First-principles data

KCuSe (space group P6_3/mmc), P on the Se site (P_Se), 1 of 8 replaced / B3PW91 / computed ε(lowest unoccupied) − ε(highest occupied): 0.000 eV
Sn3Ge11Si2 (space group P3m1), neutral Ge monovacancy (V_Ge) (site 6 of 11), 48 atoms/cell / HSE06 / computed ε(lowest unoccupied) − ε(highest occupied): 0.000 eV / maximum site-projected spin moment: 0.129 Bohr magnetons